vdW-DF2 predicts that Ga4Se3S (Cm) (remark: doubtful: it includes the strain energy of another functional's geometry) has a formation energy of -0.57 eV per atom.
HSE predicts that the β-BaZrF6 (110) surface (film 12.6 angstroms in thickness) has a computed smallest direct gap of 8.575 eV.
HSE predicts that the (110) surface of BaCuMnSe3 (Cmcm) (11.4 Å film) (remark: doubtful: it includes the strain energy of another functional's geometry) has a surface energy of 0.26 J/m².
HSE predicts that BaCaCoNaN (No. 74) has a density of states within about 0.4 eV of the Fermi level of 0.438 states/eV per atom.
r²SCAN predicts that La3BiO3 (C2/m) has a mean distance from Bi to its 21 nearest neighbours of 3.833 Å.
GGA-PBEsol gives a (010) film of AgIn5 (about 13 Å thick, with cadmium in place of the outermost indium) a work function of 4.13 eV.
TM predicts that the α-FeSi2 (001) surface (film 5.1 angstroms in thickness) (remark: doubtful: it includes the strain energy of another functional's geometry) has a surface energy of 2.41 J/m².
r²SCAN predicts that KNaPdS2 (No. 36) has a computed band gap of 1.35 eV.